Calculated properties

Within r2SCAN, largely disordered MgRu on top of amorphous Al₂O₃, with 4.5 interfacial O atoms per nm² (remark: a learned potential made the glass; this method failed its lab check) is found to have an effective work function of 3.805 eV.